First-principles data

We ran r2SCAN+rVV10 on BaCaZnP2 [Cmc21] (T = 600 K) and found that its phonon thermal conductivity along the a axis is 2.1 W m-1 K-1, its lattice thermal conductivity along [010] is 0.83 W m-1 K-1 and its lattice thermal conductivity κl in the c direction is 1.1 W m-1 K-1. When YSc3O6 [P21/m] is calculated with r²SCAN, the Y phonon band center is 195 1/cm, the Sc phonon band center is 285 1/cm and the O phonon band center is 424 1/cm.